Calculated properties

We ran r2SCAN+rVV10//rev-vdW-DF2 on the reaction Ir(hfac)(CO)2* + H* → Ir(CO)2* + Hhfac* on Ir(211) precovered with 5.5 H per nm² (1.82 nm² cell, Hhfac: hexafluoroacetylacetone (enol), hfac: hexafluoroacetylacetonate) (remark: the same calculation in rev-vdW-DF2 missed its lab check on clean surfaces' barriers) and found that its activation energy relative to the separately adsorbed reactants is 0.92 eV. When the reaction RuH$_{2}$* + H* → RuH* + H$_{2}$* on the Al/Ru-terminated RuAl(110) surface is calculated with optB88-vdW//rev-vdW-DF2 (remark: the same calculation in rev-vdW-DF2 missed its lab check; probably too high; only an estimate, as no saddle converged), the activation energy relative to the separately adsorbed reactants is 1.38 eV. We ran r2SCAN+rVV10//rev-vdW-DF2 on the reaction Mo(CH3)Cl4* + H* → MoCl4* + CH4* on Mo(111) (remark: the same calculation in rev-vdW-DF2 missed its lab check; the path may rise further; a lower minimum lies just before the saddle; only an estimate, as no saddle converged; further bonds break past the saddle; the top lies below the separated reactants or products) and found that its activation energy relative to the separately adsorbed reactants is 0.21 eV. We ran r2SCAN+rVV10//rev-vdW-DF2 on I abstraction from ZrI$_{4}$* by adsorbed Al(N(CH$_{3}$)$_{2}$)3, giving Al(N(CH$_{3}$)$_{2}$)3I* and ZrI$_{3}$*, on D023-structured ZrAl$_{3}$(110) with Al termination (remark: the same calculation in rev-vdW-DF2 missed its lab check; a lower path, on which other bonds change too, may exist) and found that its activation energy relative to the separately adsorbed reactants is 1.67 eV. We ran r2SCAN+rVV10//rev-vdW-DF2 on the Langmuir–Hinshelwood step RuF₅* + B* → RuF₄* + BF* on the (0001) surface of Ru precovered with 23.6 B per nm² (lateral cell area: 1.02 nm²) (remark: the same calculation in rev-vdW-DF2 missed its lab check on clean surfaces' barriers; the surface itself rearranges; the layer rearranges into a higher form than its reference, and a lower one may exist; an adsorbed state may be short-lived; it may split as it lands; the layer has a lower arrangement that the search missed; the search may have missed a lower arrangement of the layer; only an estimate, as no saddle converged; the top lies below the separated reactants or products) and found that its activation energy relative to the separately adsorbed reactants is -0.17 eV. When the reaction PtF6* + B* → PtF5* + BF* on Pt(111) is calculated with rev-vdW-DF2 (remark: this method missed its lab check), the activation energy relative to the separately adsorbed reactants is 0.40 eV. When the reaction AlH(CH3)2I* + Cu* → Al(CH3)2I* + CuH* on Al/Cu-terminated θ-CuAl2(101) is calculated with r2SCAN+rVV10//rev-vdW-DF2 (remark: the same calculation in rev-vdW-DF2 missed its lab check; a bond is so stretched that an adsorbate may be little more than its pieces; further bonds break past the saddle), the activation energy relative to the separately adsorbed reactants is 0.49 eV. We ran RPBE//rev-vdW-DF2 on the reaction TaCpN* + H* → TaN* + CpH* on N-terminated ε-TaN(10-11) (remark: the saddle is only one stage's, and another may be higher; DFT didn't follow the whole path) and found that its activation energy relative to the separately adsorbed reactants is 2.98 eV.